Simulation summary

A neutral tantalum monovacancy in Al5CoTa (space group P4/mmm) (28-atom cell) was studied in DFT-r2SCAN, where its mean outward shift of the defect site's first shell of neighbours equals -0.038 Å and its largest shift of a host atom equals 0.059 Å.

A neutral tellurium-on-selenium antisite (site 4 of 4) in Pt3SSe4Te (space group P3m1) (36-atom cell) was studied in r2SCAN+D3(BJ), where its mean outward shift of the defect site's first shell of neighbours equals 0.041 Å and its largest shift of a host atom equals 0.131 Å.

A neutral copper-on-chromium antisite in CrCu7 (space group Fm-3m) (32-atom cell) was studied in DFT-r2SCAN, where its mean outward shift of the defect site's first shell of neighbours equals -0.030 Å and its largest shift of a host atom equals 0.030 Å.

A neutral Fe vacancy (site 2 of 2) in MgFe2 (space group P63/mmc) (36-atom cell) was studied in DFT-r2SCAN, where its mean outward shift of the defect site's first shell of neighbours equals -0.021 Å and its largest shift of a host atom equals 0.078 Å.

Within DFT-r2SCAN, a neutral manganese-on-nickel antisite (next to 8 Fe and 4 Ni) in Fe3MnNi4 (space group P2/m) (32-atom cell) is found to have a mean outward shift of the defect site's first shell of neighbours of 0.047 Å and a largest shift of a host atom of 0.084 Å.

A neutral titanium monovacancy in Co3CuTaTi (space group R3m) (24-atom cell) was studied in DFT-r2SCAN, where its mean outward shift of the defect site's first shell of neighbours equals -0.045 Å and its largest shift of a host atom equals 0.411 Å.

A neutral Ge vacancy in Ni3GeSi2 (space group P21/m) (24-atom cell) was studied in DFT-r2SCAN, where its mean outward shift of the defect site's first shell of neighbours equals -0.014 Å and its largest shift of a host atom equals 0.229 Å.

Within DFT-r2SCAN, a neutral iron monovacancy in F2Fe2OSe2Sr2 (space group I4/mmm) (36-atom cell) is found to have a mean outward shift of the defect site's first shell of neighbours of 0.101 Å and a largest shift of a host atom of 0.179 Å.

A neutral zirconium monovacancy (site 2 of 2) in ordered Hf0.25Zr0.75Co (space group Pmmm) (32-atom cell) was studied in DFT-r2SCAN, where its mean outward shift of the defect site's first shell of neighbours equals 0.369 Å and its largest shift of a host atom equals 0.604 Å.

Within DFT-PBEsol, a neutral magnesium-on-scandium antisite in Au4Mg2ScSr (space group R-3m) (32-atom cell) is found to have a mean outward shift of the defect site's first shell of neighbours of -0.023 Å and a largest shift of a host atom of 0.058 Å.

Within DFT-r2SCAN, a neutral silver-on-indium antisite in AgInScY (space group F-43m) (32-atom cell) is found to have a mean outward shift of the defect site's first shell of neighbours of -0.070 Å and a largest shift of a host atom of 0.078 Å.

A neutral Ti vacancy in TiPdNiAl (space group F-43m) (32-atom cell) was studied in DFT-r2SCAN, where its mean outward shift of the defect site's first shell of neighbours equals -0.302 Å and its largest shift of a host atom equals 0.799 Å.

Within DFT-r2SCAN, a neutral aluminum-on-indium antisite (site 3 of 4) in ordered In0.625Al0.375As (space group P222) (32-atom cell) is found to have a mean outward shift of the defect site's first shell of neighbours of -0.138 Å and a largest shift of a host atom of 0.139 Å.

A neutral gallium monovacancy in ordered Ga0.5Al0.5Se0.5S0.5 (space group P-3m1) (32-atom cell) was studied in r2SCAN+D3(BJ), where its mean outward shift of the defect site's first shell of neighbours equals -0.692 Å and its largest shift of a host atom equals 2.453 Å.

Within r2SCAN+D3(BJ), a neutral Se vacancy (site 8 of 8) in ZrTiSn2Se8 (space group P3m1) (48-atom cell) is found to have a mean outward shift of the defect site's first shell of neighbours of 0.059 Å and a largest shift of a host atom of 0.127 Å.

A neutral O vacancy in TeOSe (space group P21/m) (24-atom cell) was studied in r2SCAN+D3(BJ), where its mean outward shift of the defect site's first shell of neighbours equals -0.148 Å and its largest shift of a host atom equals 0.217 Å.

A neutral vanadium-on-rhodium antisite in Hf2RhV3 (space group R-3m) (24-atom cell) was studied in DFT-r2SCAN, where its mean outward shift of the defect site's first shell of neighbours equals -0.026 Å and its largest shift of a host atom equals 0.027 Å.

A neutral phosphorus monovacancy (site 1 of 3) in Ga6InP3Sb4 (space group Cm) (42-atom cell) was studied in DFT-r2SCAN, where its mean outward shift of the defect site's first shell of neighbours equals -0.103 Å and its largest shift of a host atom equals 0.723 Å.

Within DFT-r2SCAN, a neutral strontium monovacancy in Au6Ge3Sr2 (space group P31m) (33-atom cell) is found to have a mean outward shift of the defect site's first shell of neighbours of -0.092 Å and a largest shift of a host atom of 0.593 Å.

Within DFT-r2SCAN, a neutral Ga vacancy (site 5 of 6) in InGa6AlSb8 (space group P1) (32-atom cell) is found to have a mean outward shift of the defect site's first shell of neighbours of -0.269 Å and a largest shift of a host atom of 0.332 Å.

Within DFT-r2SCAN, a neutral arsenic-on-palladium antisite in AsPd2Sc5 (space group Fmmm) (32-atom cell) is found to have a mean outward shift of the defect site's first shell of neighbours of 0.008 Å and a largest shift of a host atom of 0.091 Å.

Within DFT-r2SCAN, a neutral palladium-on-silver antisite in Ag4PdSr (space group F-43m) (24-atom cell) is found to have a mean outward shift of the defect site's first shell of neighbours of -0.016 Å and a largest shift of a host atom of 0.111 Å.

A neutral selenium monovacancy (site 2 of 3) in Br2PdSe6 (space group P-1) (27-atom cell) was studied in r2SCAN+D3(BJ), where its mean outward shift of the defect site's first shell of neighbours equals -0.487 Å and its largest shift of a host atom equals 1.671 Å.

A neutral molybdenum-on-sulfur antisite (site 6 of 7) in Mo3S7TeTi (space group P3m1) (36-atom cell) was studied in rVV10, where its mean outward shift of the defect site's first shell of neighbours equals -0.098 Å and its largest shift of a host atom equals 0.120 Å.

A neutral selenium monovacancy (site 2 of 3) in ordered ZnS0.25Se0.75 (space group Cm) (32-atom cell) was studied in DFT-r2SCAN, where its mean outward shift of the defect site's first shell of neighbours equals -0.285 Å and its largest shift of a host atom equals 0.671 Å.

A neutral Hf vacancy (site 1 of 2) in Hf3Zr2CN4 (space group C2/m) (30-atom cell) was studied in DFT-PBEsol, where its mean outward shift of the defect site's first shell of neighbours equals 0.113 Å and its largest shift of a host atom equals 0.126 Å.

A neutral silicon monovacancy in AlHf2Si2 (space group Immm) (30-atom cell) was studied in DFT-r2SCAN, where its mean outward shift of the defect site's first shell of neighbours equals -0.084 Å and its largest shift of a host atom equals 0.361 Å.

Within DFT-r2SCAN, a neutral mercury monovacancy (site 1 of 2) in Hg2S6TeZn5 (space group R3m) (42-atom cell) is found to have a mean outward shift of the defect site's first shell of neighbours of -0.274 Å and a largest shift of a host atom of 0.311 Å.

A neutral silicon monovacancy (next to 1 Mo, 3 Si and 8 Ti) in MoSi3Ti4 (space group Cmmm) (32-atom cell) was studied in DFT-r2SCAN, where its mean outward shift of the defect site's first shell of neighbours equals -0.019 Å and its largest shift of a host atom equals 0.098 Å.

A neutral tin monovacancy (site 1 of 3) in Se5Sn5Te (space group P-1) (33-atom cell) was studied in DFT-r2SCAN, where its mean outward shift of the defect site's first shell of neighbours equals 0.026 Å and its largest shift of a host atom equals 0.241 Å.

Within DFT-r2SCAN, a neutral cobalt monovacancy (next to 6 Co, 3 Ni and 3 Pd) in Co3Ni2Pd (space group P-6m2) (54-atom cell) is found to have a mean outward shift of the defect site's first shell of neighbours of -0.027 Å and a largest shift of a host atom of 0.041 Å.

A neutral lanthanum monovacancy (next to 1 As, 3 S and 2 Sn) in AsLa4S2Sn (space group P2/m) (32-atom cell) was studied in DFT-r2SCAN, where its mean outward shift of the defect site's first shell of neighbours equals 0.015 Å and its largest shift of a host atom equals 0.218 Å.